{"compound": "layered VLiO2", "method": "r2SCAN+U", "G [GPa]": 82, "Young's modulus [GPa]": 203}
{"compound": "Nb4Mn6ZnAl", "space_group": "P-3m1", "method": "r²SCAN", "G [GPa]": 92, "Young's modulus [GPa]": 216}
{"compound": "OsFeO4", "space_group": "P21212, orthorhombic", "method": "r2SCAN+U", "G [GPa]": 94, "Young's modulus [GPa]": 246}
{"compound": "RuFe", "space_group": "P-6m2, hexagonal", "method": "r²SCAN", "G [GPa]": 105, "Young's modulus [GPa]": 271}
{"compound": "Ga2La3P", "space_group": "Cmmm, orthorhombic", "method": "r²SCAN", "G [GPa]": 31, "Young's modulus [GPa]": 79}
{"compound": "TiCa2O4", "space_group": "Pbam, orthorhombic", "method": "r²SCAN", "G [GPa]": 80, "Young's modulus [GPa]": 202}
{"compound": "Mn2HfSe4", "space_group": "Cmmm", "method": "r²SCAN", "G [GPa]": 30, "Young's modulus [GPa]": 76}
{"compound": "H2Si2O3", "space_group": "P321", "method": "r²SCAN", "G [GPa]": 11, "Young's modulus [GPa]": 24}
{"compound": "HgCdSe2", "space_group": "Pna21", "method": "r2SCAN+rVV10", "G [GPa]": 13, "Young's modulus [GPa]": 36}
{"compound": "PtI2Br2", "space_group": "Cmmm, orthorhombic", "method": "r2SCAN+rVV10", "G [GPa]": 12, "Young's modulus [GPa]": 32}
{"compound": "Ba4MgZnIr2O12", "space_group": "P21/m", "method": "r²SCAN", "G [GPa]": 52, "Young's modulus [GPa]": 137}
{"compound": "AgGeBr3", "space_group": "P1", "method": "r2SCAN+rVV10", "G [GPa]": 7, "Young's modulus [GPa]": 19}
{"compound": "ordered Mg0.25Hg0.25Zn0.5Te", "space_group": "I-42m, tetragonal", "method": "r2SCAN+rVV10", "G [GPa]": 18, "Young's modulus [GPa]": 47}
{"compound": "TcRuO4", "space_group": "P21, monoclinic", "method": "r²SCAN", "G [GPa]": 113, "Young's modulus [GPa]": 288}
{"compound": "ordered CdCr2Te0.5S3.5", "space_group": "R3m, rhombohedral", "method": "r²SCAN", "G [GPa]": 32, "Young's modulus [GPa]": 86}
{"compound": "CuIr2Ni", "space_group": "P4mm, tetragonal", "method": "r²SCAN", "G [GPa]": 127, "Young's modulus [GPa]": 326}
{"compound": "Al2FeGe", "space_group": "P42/mnm, tetragonal", "method": "r²SCAN", "G [GPa]": 64, "Young's modulus [GPa]": 163}
{"compound": "Fe3ScC", "space_group": "Pm-3m, cubic", "method": "r²SCAN", "G [GPa]": 65, "Young's modulus [GPa]": 164}
{"compound": "Zn3CuO4", "space_group": "Pc, monoclinic", "method": "r2SCAN+U+rVV10", "G [GPa]": 33, "Young's modulus [GPa]": 91}
{"compound": "HfZrO2", "space_group": "P-6", "method": "r²SCAN", "G [GPa]": 132, "Young's modulus [GPa]": 329}
{"compound": "spinel Sn3N4", "observed": "shear modulus 64 GPa (γ, spinel, nanoindentation)", "method": "r²SCAN", "G [GPa]": 107, "Young's modulus [GPa]": 270}
{"compound": "ZrGe2", "space_group": "Cmcm", "method": "r²SCAN", "G [GPa]": 78.8, "Young's modulus [GPa]": 193}
{"compound": "MoCu3La4O12", "space_group": "P21/m, monoclinic", "method": "r2SCAN+U", "G [GPa]": 45, "Young's modulus [GPa]": 120}
{"compound": "Fe7Co8Sn", "space_group": "I4/mmm", "method": "r²SCAN", "G [GPa]": 108, "Young's modulus [GPa]": 273}